alpha-quartz O2Si (P3221), C_O-K_i complex, charge -1, C1 symmetry, atom: the defect's C, with 3 Si as neighbours; r2SCAN meta-GGA; on-site IFC along the stiffest principal axis (rest of the lattice fixed) 47.1 eV/Å²; second-largest eigenvalue of the single-atom Hessian (all other atoms frozen) 39.1 eV/Å²; on-site force constant along the softest direction (all other atoms fixed) 7.01 eV/Å²